Calculated properties

When the reaction O-SiHCl2* + H2O2 → O-SiHCl(OOH)* + HCl (co-reactant's ligand exchange; following O-H* + SiHCl3 → O-SiHCl2* + HCl; the grafted Si is bonded to one O of the surface) on hydroxylated α-cristobalite SiO₂(101) (single silanols, 4.9 OH/nm²) (1.63 nm² supercell) is calculated with transition-state theory on rev-vdW-DF2//r²SCAN+rVV10 (remark: r2SCAN+rVV10 missed its lab check on barriers; a higher saddle may lie on the way), the log10 of the reaction rate per free site (s⁻¹) from the gas phase at 1 Torr and 100 °C is 0.7, the log10 of the reaction rate per free site (s⁻¹) from the gas phase at 1 Torr and 200 °C is 0.4, the log10 of the reaction rate per free site (s⁻¹) from the gas phase at 1 Torr and 300 °C is 0.3, the log10 of the reaction rate per free site (s⁻¹) from the gas phase at 1 Torr and 400 °C is 0.1, the log10(k/s⁻¹) from the adsorbed state at 100 °C is 4.7 and the log10(k/s⁻¹) from the adsorbed state at 200 °C is 6.0.
When the etch step (*Si)(*SiH)2Si• + CH2F2(g) → (*Si)(*SiH)2SiF + CH2F(g) (the dangling bond taking F from CH2F2) on Si(110) with a monolayer of H (one on each outermost Si atom) (1.25 nm² surface cell) is calculated with transition-state theory on rev-vdW-DF2//r²SCAN+rVV10 (remark: r2SCAN+rVV10 missed its lab check on barriers; semilocal DFT tends to lower or remove radicals' barriers), the log10 of the reaction rate per free site in s⁻¹ from the gas phase at 1 Torr and 25 °C is -7.9, the log10 of the reaction rate per free site in s⁻¹ from the gas phase at 1 Torr and 250 °C is -3.2, the log10 of the reaction rate per free site in s⁻¹ from the gas phase at 1 Torr and 600 °C is -0.5 and the log10(k/s⁻¹) for barrier crossing from the adsorbed state at 25 °C is 0.3.
When the reaction GaCH3(g) + H* → GaH(CH3)* (insertion in a surface bond) at a surface Ge atom on H/Ge(001)-(2×1) (2.56 nm² surface cell) is calculated with transition-state theory on rev-vdW-DF2//r²SCAN+rVV10 (remark: not checked against measurements; a lower path may exist), the log10 of the reaction rate per free site in s⁻¹ from the gas at 1 Torr and 300 °C is 1.6, the log10 of the reaction rate per free site in s⁻¹ from the gas at 1 Torr and 400 °C is 1.8, the log10 of the reaction rate per free site in s⁻¹ from the gas at 1 Torr and 500 °C is 1.9, the log10(k/s⁻¹) from the adsorbed state at 300 °C is 7.3, the log10(k/s⁻¹) from the adsorbed state at 400 °C is 8.0 and the log10(k/s⁻¹) from the adsorbed state at 500 °C is 8.6.